Computed values

[DFT-LDA] Sn2STe (space group Amm2): formation energy per atom = -0.3 eV atom⁻¹
[GGA-PBEsol] CuZnGaSe3 (space group Cm): formation energy per atom = -0.5 eV atom⁻¹
[TM] RhCu5 (space group C2/m) (remark: doubtful: it includes the strain energy of another functional's geometry): formation energy per atom = 0.0 eV atom⁻¹
[optB88-vdW] Ti2NbN3 (space group Immm): formation energy per atom = -1.9 eV atom⁻¹
[GGA-PBEsol] CoNi2 (space group Cmcm): formation energy per atom = 0.0 eV atom⁻¹
[DFT-LDA] In2Ga5N7 (space group R3m) (remark: doubtful: it includes the strain energy of another functional's geometry): formation energy per atom = -0.7 eV atom⁻¹
[MACE-MPA-0 (machine-learned potential)] Ru3Co5 (space group Pmm2): formation energy per atom = 0.1 eV atom⁻¹
[PET-MAD-S 1.6 (machine-learned potential)] AuCu3Sn4 (space group P-3m1): formation energy per atom = 0.0 eV atom⁻¹